Simulation summary

## LiTaO3 (Cmcm), Br substituting for O (next to 2 Li and 1 Ta), 1 in 18
DFT-LDA results
total magnetization of the cell: 1 μ_B
highest spin magnetic moment among all atomic sites: 0.419 μ_B

## TiBaO3 (Amm2), cadmium dopant on a titanium site, Cd doping level: 25%
HISS results
remark: doubtful
total magnetization of the cell: 2 μ_B

## WAlO4 (C2/m), Fe substituting for Al, 1 in 8
Hartree-Fock results
total magnetization of the cell: 5 μ_B
highest spin magnetic moment among all atomic sites: 4.522 μ_B

## Nb2AlScO8 (Cm), neutral interstitial niobium, 36 atoms per supercell
r2SCAN meta-GGA results
total magnetization of the cell: 1 μ_B

## tavorite-type HFeSO5, neutral vacancy on the sulfur sublattice, 32 atoms per supercell
DFT-LDA results
remark: not the ground state; doubtful: the moment doesn't fit the electron count, so bands are partly filled on this k-mesh
total magnetization of the cell: 17.58 μ_B
highest spin magnetic moment among all atomic sites: 3.733 μ_B

## ordered Mg0.5Cd0.5S (P3m1), manganese dopant on a cadmium site (site 2 of 3), 1/9 substitution
r²SCAN+rVV10 results
total magnetization of the cell: 5 μ_B
highest spin magnetic moment among all atomic sites: 4.349 μ_B

## ordered Rb1.5Na0.5WO4 (P-3m1), hydrogen dopant on an oxygen site (2-fold site), 1/16 substitution
Hartree-Fock results
total magnetization of the cell: 1 μ_B
highest spin magnetic moment among all atomic sites: 0.353 μ_B

## LiSr4B3N6 (Im-3m), neutral N vacancy, 28-atom cell
r²SCAN+D3(BJ)-ATM results
total magnetization of the cell: 1 μ_B
highest spin magnetic moment among all atomic sites: 0.086 μ_B

## Zn6S5Te (R3), phosphorus dopant on a sulfur site (site 3 of 3), 1/20 substitution
r²SCAN+D3(BJ)-ATM results
remark: doubtful
total magnetization of the cell: 0.500 μ_B
highest spin magnetic moment among all atomic sites: 0.102 μ_B

## SnNiF6 (R-3), indium dopant on a tin site, 1/4 substitution
HLE17 results
total magnetization of the cell: 9 μ_B
highest spin magnetic moment among all atomic sites: 1.870 μ_B

## monoclinic LaPO4, neutral interstitial hydrogen, 24 atoms per supercell
r2SCAN meta-GGA results
total magnetization of the cell: 1 μ_B
highest spin magnetic moment among all atomic sites: 0.090 μ_B

## BiLuBa2O6 (R-3), zirconium dopant on a bismuth site, 1/4 substitution
DFT (PBEsol) results
total magnetization of the cell: 0.999 μ_B
highest spin magnetic moment among all atomic sites: 0.105 μ_B

## Mg5CaP4 (P-3m1), neutral vacancy on the phosphorus sublattice (next to 7 Mg), 40 atoms per supercell
DFT-LDA results
remark: doubtful: the moment doesn't fit the electron count, so bands are partly filled on this k-mesh
total magnetization of the cell: 0.857 μ_B
highest spin magnetic moment among all atomic sites: 0.044 μ_B

## SiO2 (P1), neutral B interstitial, 24-atom cell
BLYP results
total magnetization of the cell: 1 μ_B
highest spin magnetic moment among all atomic sites: 0.654 μ_B

## SnMgRbCs (Amm2), neutral vacancy on the magnesium sublattice, 32 atoms per supercell
TM results
remark: doubtful: the moment doesn't fit the electron count, so bands are partly filled on this k-mesh
total magnetization of the cell: 1 μ_B
highest spin magnetic moment among all atomic sites: 0.153 μ_B

## monoclinic LaTaO4 (P21/c), Sr substituting for La, 1 in 4
r²SCAN+rVV10 results
total magnetization of the cell: 1 μ_B
highest spin magnetic moment among all atomic sites: 0.504 μ_B

## ordered AlP0.2Sb0.8 (R3m), lead dopant on an aluminum site (site 1 of 5), 1/20 substitution
r2SCAN meta-GGA results
remark: doubtful: the moment doesn't fit the electron count, so bands are partly filled on this k-mesh
total magnetization of the cell: 0.556 μ_B
highest spin magnetic moment among all atomic sites: 0.081 μ_B

## GdAlO3 perovskite (Pnma), Sn substituting for Al, 1 in 8
MVS results
total magnetization of the cell: 55 μ_B
highest spin magnetic moment among all atomic sites: 6.648 μ_B

## Na2KAsS4 (I-42m), neutral vacancy on the arsenic sublattice, 32 atoms per supercell
TASK results
total magnetization of the cell: 1 μ_B
highest spin magnetic moment among all atomic sites: 0.115 μ_B

## Zn2Hg2Cd3S7 (R3m), phosphorus dopant on a sulfur site (next to 3 Cd and 1 Hg), P doping level: 3.57%
r²SCAN+rVV10 results
remark: doubtful: the moment doesn't fit the electron count, so bands are partly filled on this k-mesh
total magnetization of the cell: 0.561 μ_B
highest spin magnetic moment among all atomic sites: 0.166 μ_B

## antifluorite Mg2Ge, nickel dopant on a magnesium site, 1/32 substitution
r2SCAN meta-GGA results
remark: doubtful: the moment doesn't fit the electron count, so bands are partly filled on this k-mesh
total magnetization of the cell: 0.889 μ_B
highest spin magnetic moment among all atomic sites: 0.719 μ_B

## Cs3IrF6 (C2/m), neutral O interstitial, 30-atom cell
r²SCAN+D3(BJ)-ATM results
total magnetization of the cell: 2 μ_B

## CuCNS (P6_3mc), scandium dopant on a copper site, 1/8 substitution
r2SCAN meta-GGA results
total magnetization of the cell: 2 μ_B
highest spin magnetic moment among all atomic sites: 0.610 μ_B

## Au2Ti (I4/mmm), rhodium dopant on a titanium site, 1/9 substitution
r2SCAN meta-GGA results
remark: doubtful
total magnetization of the cell: 4.511 μ_B

## chalcopyrite ZnSnP2 (I-42d), Mo substituting for Sn, 1 in 10
PBEsol+U results
total magnetization of the cell: 2.002 μ_B
highest spin magnetic moment among all atomic sites: 1.341 μ_B

## MnBi2GeS6 (R3), neutral S vacancy (2-fold site), 30-atom cell
DFT (PBEsol) results
remark: not the ground state
total magnetization of the cell: 11 μ_B
highest spin magnetic moment among all atomic sites: 3.333 μ_B

## ordered Ga0.75Al0.25P0.5As0.5 (Amm2), neutral interstitial arsenic, 32 atoms per supercell
r2SCAN meta-GGA results
total magnetization of the cell: 1 μ_B
highest spin magnetic moment among all atomic sites: 0.184 μ_B

## MnCa3N3 (Cmcm), carbon dopant on a nitrogen site (5-fold site), 1/12 substitution
TASK results
total magnetization of the cell: 1 μ_B
highest spin magnetic moment among all atomic sites: 2.143 μ_B

## Rh2O3(II)-type Al2O3, erbium dopant on an aluminum site, 1/16 substitution
optB88-vdW+U+SOC results
remark: doubtful
total magnetization of the cell: 2.872 μ_B
highest spin magnetic moment among all atomic sites: 2.839 μ_B
maximum on-site orbital magnetic moment (absolute value): 2.255 μ_B

## BeNa2S2 (C2/c), phosphorus dopant on a sulfur site, 1/12 substitution
DFT-LDA results
total magnetization of the cell: 1 μ_B
highest spin magnetic moment among all atomic sites: 0.246 μ_B

## MoTaSe2Te2 (P3m1), bromine dopant on a tellurium site (site 1 of 4), 1/12 substitution
HISS results
remark: doubtful
total magnetization of the cell: 4.96 μ_B
highest spin magnetic moment among all atomic sites: 0.574 μ_B

## Pt2HfS3Se3 (P3m1), antimony dopant on a selenium site (site 2 of 3), 1/12 substitution
HSE06+D3(BJ) results
remark: doubtful
total magnetization of the cell: 0.000 μ_B
highest spin magnetic moment among all atomic sites: 0.000 μ_B